First-principles data

Task: estimate the DFT-r2SCAN result for La<sub>2</sub>Ni<sub>2</sub>Ge in Immm.
Answer: bare intraband plasma frequency ħω_p 2.56 eV, smallest eigenvalue of the unscreened plasma frequency tensor 2.37 eV, lowest bulk plasmon energy 12.70 eV, opaque-surface solar absorptance α<sub>sol</sub> 45 %, light transmittance τ<sub>v</sub> of a 10 nm layer 20 % and spectral width of the hyperbolic regime 0.00 eV

Task: estimate the r²SCAN+U result for CdCoF6 in R-3.
Answer: paramagnetic Curie temperature θ<sub>p</sub> -2.6 K

Q: What does r²SCAN+rVV10 shifted to the HSE06 gap give for RbLaSiSe<sub>4</sub> in P2<sub>1</sub>/m?
A: The E<sub>onset</sub> (direct absorption, α = 1/μm) is 3.33 eV, the calculated E<sub>onset</sub> − E<sub>g</sub> is 0.44 eV, the E<sub>onset</sub> (direct absorption, α = 10/μm) is 3.66 eV, the α<sub>dir</sub>(589 nm) is 0.00 per μm and the maximum theoretical PV efficiency for a 0.5-micrometer-thick absorber (direct absorption only) is 2.1 %.

Task: estimate the r²SCAN+rVV10 result for CoVTe4 in Pmn21.
Answer: total DOS at the Fermi energy calculated with SOC 0.33 per eV per atom

Q: What does DFT-r2SCAN give for CaNbO<sub>4</sub> in P-1?
A: The bulk elastic modulus is 98 GPa.

Q: What does DFT-HSE06 give for BiInCl<sub>4</sub> in C2/c?
A: The calculated E<sub>g</sub>^dir is 3.19 eV, the calculated fundamental gap including spin–orbit effects is 2.32 eV and the calculated min. direct gap (incl. SOC) is 2.50 eV.

Q: What does r²SCAN+rVV10 give for Rb4SnSiTe6 in P1?
A: The energy above hull (E<sub>hull</sub>) is 18 meV atom⁻¹, the cohesive energy of the solid is 3.03 eV atom⁻¹, the mass density is 4.20 g/cc and the SOC-corrected formation energy is -0.804 eV atom⁻¹.

Task: estimate the DFT-r2SCAN result for YSc<sub>2</sub>Pd<sub>2</sub> in P4/mbm.
Answer: atomic volume 21.1 A^3/atom